DFT results

Formula  Space group  Functional  Remark  Mixing enthalpy with respect to P63mc GaN and P63mc ScN [meV atom⁻¹]
Sc3GaN4  Cm  PBEsol  doubtful: the cell and its end members may not have kept one structure  107.3